Calculated properties

[r²SCAN] vacant O site with 2 N occupying 2 adjacent O sites, near the amorphous Al2O3/amorphous InGaZnO4 interface, d_int = 0.4 Å (in a-Al2O3, from interface #2) (remark: one site in one model; includes a wider rearrangement of the stack; a lower state of another sort isn't counted; an unsure charge correction; a lower structure may be missing; involves a charge at which two N have bonded as N2 or its anion; not checked against measurements): passivation reaction energy (exothermic negative), chemical potentials from N2 and O2 molecules, Fermi level at midgap of amorphous InGaZnO4 = 5.55 eV
[r²SCAN] vacant O site with 2 N occupying 2 adjacent O sites, near the amorphous La2O3/amorphous SiO2 interface, d_int = 1.8 Å (in a-La2O3, from interface #1) (remark: one site in one model; the defect moves or rebonds away from this site; a lower structure may be missing; involves a charge at which two N have bonded as N2 or its anion; includes a wider rearrangement of the stack; an unsure charge correction; not checked against measurements): passivation reaction energy (exothermic negative), chemical potentials from N2 and O2 molecules, Fermi level at midgap of amorphous La2O3 = 7.61 eV